Computed values

BiIr2SbS2 (P21) by DFT (r2SCAN) -> magnetic moment 0.00 μB per atom
BaPb14Ti16SnO48 (Pmm2) by DFT (r2SCAN) -> formation energy -2.59 eV per atom
(121)-oriented HoGaO3 surface (Pnma) by DFT (r2SCAN) -> surface energy 1.50 J/m²
BaCd4Al2 (I4/mmm) by DFT (r2SCAN) -> ratio of the second-greatest to the greatest of the three principal plasma energies 1, share of sunlight that a flat surface absorbs 24 %, transmittance of daylight through a film 10 nm thick 17 %, plasmonic quality −ε1/ε2 at 350 nm 1.74, reflectance at 350 nm 75 %, contrast of the reflectance between polarisations at 350 nm 2 points